DFT results

When triclinic Ag4TeSe2 (No. 1) (uniaxial strain ε = +1% along [100]) is calculated with DFT (PBEsol), the longest center-to-vertex distance in the Te coordination polyhedron is 2.938 Å and the avg. transverse strain εT is -0.420 %. When Cu2CdGeSe2Te2 (Fmm2) (-1.6% uniaxial strain along [100]) is calculated with r2SCAN meta-GGA, the longest center-to-vertex distance in the Te coordination polyhedron is 2.807 Å and the avg. transverse strain εT is 0.526 %.